Task: estimate the PBE result for SnLi7 in R-3m, no. 166.
Answer: cohesive energy of the solid 2.02 eV/atom and DOS at E_F 0.40 per eV per atom

Task: estimate the r2SCAN+rVV10 result for Ni2KF6 in P-31m, no. 162.
Answer: cohesive energy of the solid 4.12 eV/atom